We ran r2SCAN on a (210)-oriented surface of Ta4Ru (I4/m, No. 87) and found that its surface energy is 2.79 J/m2.
We ran QSGW on AlS (R-3m, No. 166) and found that its theoretical band gap is 3.03 eV.
When Al2Ge2O7 (C2/c, No. 15) is calculated with r2SCAN (remark: without LO-TO splitting), the highest zone-center phonon frequency is 981 cm-1.
When BaY2O4 (Pnma, No. 62) is calculated with r2SCAN, the electronic permittivity is 4.00, the lowest optical vibration at Γ is 56 cm⁻¹, the highest vibration at Γ, with the longitudinal shift is 583 cm⁻¹ and the mean frequency of the polar vibrations is 206 cm⁻¹.